compound; space group; case; method; remark; result
monoclinic HfZrO4; Pc; -; GGA-PBEsol; -; lowest optical phonon at the zone centre (negative if imaginary) 125.8 cm⁻¹
tetragonal Ti2Ge2TeO; P4mm; -; MACE-MPA-0 (machine-learned potential); -; lowest optical phonon at the zone centre (negative if imaginary) -291.7 cm⁻¹
zinc-blende InP; F-43m; +1% biaxial strain in the (001) plane; PET-OMat-S+D3(BJ) (machine-learned potential); -; lowest optical phonon at the zone centre (negative if imaginary) 291.7 cm⁻¹
wurtzite BP; -; -0.5% (0001) biaxial strain; PET-OMat-S (machine-learned potential); -; lowest optical phonon at the zone centre (negative if imaginary) 213.5 cm⁻¹
rhombohedral NiCu6Al; R-3m; -; SevenNet-l3i5 (machine-learned potential); -; lowest optical phonon at the zone centre (negative if imaginary) 78.55 cm⁻¹
rutile TiO2; P42/mnm; -; GGA-PBEsol; doubtful; lowest optical phonon at the zone centre (negative if imaginary) 84.01 cm⁻¹
triclinic ScTaO4; P-1; uniaxially strained by +1.5% along [100]; GGA-PBEsol; -; "lowest optical phonon at the zone centre (negative if imaginary) 119.6 cm⁻¹; mean electronic relative permittivity 5.456; long-wavelength refractive index (mean over directions) 2.336"
rhombohedral InAlN2; R3m; -; r²SCAN; -; lowest optical phonon at the zone centre (negative if imaginary) 146.7 cm⁻¹
trigonal GaAlP2; P3m1; at 1.5 gigapascals; GGA-PBE; -; lowest optical phonon at the zone centre (negative if imaginary) 90.74 cm⁻¹
Pb6MgSe7; R-3m; -; MACE-MPA-0 (machine-learned potential); -; lowest optical phonon at the zone centre (negative if imaginary) 22.59 cm⁻¹
NiAs-type ScTe; -; -; GGA-PBEsol; -; lowest optical phonon at the zone centre (negative if imaginary) 120.1 cm⁻¹
hexagonal TaAs; P-6m2; +3% (0001) biaxial strain; GGA-PBE; -; lowest optical phonon at the zone centre (negative if imaginary) 229.6 cm⁻¹
monoclinic ZrTi3Si4; Pm; -; PET-OMat-S (machine-learned potential); -; lowest optical phonon at the zone centre (negative if imaginary) 159.4 cm⁻¹
antiperovskite Ca3SbN; -; uniaxially strained by +2% along [110]; GGA-PBEsol; -; lowest optical phonon at the zone centre (negative if imaginary) 96.74 cm⁻¹
GeSe; -; sheet, in-plane εxx = εyy = -1%; DFT-LDA; -; lowest optical phonon at the zone centre (negative if imaginary) 76.27 cm⁻¹
B32 LiIn; -; -; GGA-PBEsol; -; lowest optical phonon at the zone centre (negative if imaginary) 131.8 cm⁻¹
A-La2O3; -; -; r²SCAN; -; lowest optical phonon at the zone centre (negative if imaginary) 102.2 cm⁻¹
InGa3Al2N6; P-4m2; -2.25% biaxial strain in the (110) plane, other dimensions held; PET-OMat-S (machine-learned potential); -; lowest optical phonon at the zone centre (negative if imaginary) 91.77 cm⁻¹
NaLi7O4; P-43m; -; GGA-PBE; -; "lowest optical phonon at the zone centre (negative if imaginary) 127.6 cm⁻¹; mean electronic relative permittivity 2.946; long-wavelength refractive index (mean over directions) 1.716; birefringence (extraordinary less ordinary index) 0.000"
rhombohedral KInS2; R-3m; +1.5% (0001) biaxial strain, out-of-plane dimension fixed; GGA-PBEsol; -; "lowest optical phonon at the zone centre (negative if imaginary) 91.47 cm⁻¹; mean electronic relative permittivity 5.645; long-wavelength refractive index (mean over directions) 2.376; birefringence (extraordinary less ordinary index) -0.379"
tetragonal CoPtNi6; P4/mmm; -; MACE-MPA-0 (machine-learned potential); -; lowest optical phonon at the zone centre (negative if imaginary) 113.6 cm⁻¹
cubic AgAl3; Pm-3m; at the lattice parameters of CuAl3; GGA-PBE; -; lowest optical phonon at the zone centre (negative if imaginary) 130.9 cm⁻¹
InBAsSb; R3m; -; PET-MAD-S 1.6 (machine-learned potential); -; lowest optical phonon at the zone centre (negative if imaginary) 27.35 cm⁻¹
orthorhombic WFe2B3; Cmcm; -; SevenNet-l3i5 (machine-learned potential); -; lowest optical phonon at the zone centre (negative if imaginary) 93.97 cm⁻¹